| Crystal | Case | Method | Remark | Result |
|---|---|---|---|---|
| gas-phase dissociative ionization e⁻ + iPr-amd → (CH3)2CHNCNCH(CH3)2 + CH3⁺ + 2 e⁻ | parent molecule: the neutral radical of the N,N'-diisopropylacetamidinato ligand | r2SCAN-D4//ωB97X-D3(BJ) | not checked against measurements | thermodynamic threshold energy at 0 K 11.11 eV |
| NH2/NH-terminated amorphous Si3N4 (4.3 NH2/nm², 4.3 NH/nm²) | MoCl5 adsorbed on a full inhibitor layer of CF3C2H4SH (bound by CF3C2H4SH + NH2* → C3H4SF3* + NH3; 3.4 per nm²), supercell area of 1.16 nm² | transition-state theory on rev-vdW-DF2//r2SCAN+rVV10 | not checked against measurements; one patch of a glass that a learned potential made; the slab has a lower form; with estimated vibrations | 250 °C rate constant for desorption as the intact molecule, as log10(k/s⁻¹) 12.9 |
| wurtzite-type AlN with yttrium substituted on 8.33% of the cation sites | (0001) film, in-plane biaxial strain -1%, a single quasi-random Al44Y4N48 configuration | DFT (r2SCAN) | not checked against measurements | ε11^S (static, ⊥ c) 8.33; static k value along c at fixed strain 10.05 |
| diamond cubic Si | complex formed by C at a substitutional site and Cu at an interstitial site (C(Si)–Cu(i)), spin state with total moment 0 μB for defect charge +1 and 1 μB for defect charge 0 | HISS | one charge is never the lowest (negative U); the pair isn't bound at some charges | mass-weighted lattice relaxation ΔQ between the +1 and 0 charge states 0.45 amu^½ Å; max. atomic displacement, +1/0 0.03 angstrom |